Simulation summary

zirconium impurity at the CSL Σ9 (221)[1-10] symmetric tilt boundary in fcc rhodium, one solute atom per 0.87 nm² | r²SCAN (remark: not checked against measurements; the host has moments that may be an artifact) | free-surface segregation energy from a substitutional site in bulk Rh (negative if bound) (solute at its most stable site on either fracture surface): -0.48 eV